Calculated properties

| crystal | symmetry | system | method | calculated widest gap near the Fermi level [eV] | calculated gap between filled and empty levels [eV] |
|---|---|---|---|---|---|
| Al5 Ga1 N6 | Cm, monoclinic | - | vdW-DF-C09 | 3.991 | 3.991 |
| Al2 N5 Sc3 | R-3m, rhombohedral | point defect Hf(Sc) (site 1 of 2), 11.1% Hf substitution | WC | 0.342 | 0.000 |
| As1 Li1 N4 Na1 P1 | I-4, tetragonal | - | HSE06@PBE | 5.554 | 5.554 |
| HfSe2 | - | sheet | HSE06 hybrid DFT | 1.177 | 1.177 |